{"compound": "Ag8OF6", "space_group": "R-3, no. 148", "method": "r2SCAN", "incompressibility [GPa]": 78}
{"compound": "Mn2NbO3(PO4)", "space_group": "Cm, no. 8", "method": "r2SCAN+U", "me* at 11° from a [m₀]": 4.4, "electron effective mass at 11° from the normal to the ab plane [m₀]": 10, "electron effective mass along the b axis [m₀]": 17}
{"compound": "strontium iron nickel arsenide (SrFeNiAs2)", "space_group": "I-4m2, no. 119", "method": "r2SCAN", "theoretical energy gap [eV]": 0.00}
{"compound": "rubidium manganese sulfide (Rb4MnS4)", "space_group": "P4_2/nmc, no. 137", "method": "r2SCAN+rVV10", "volume [Å³ per atom]": 31.4}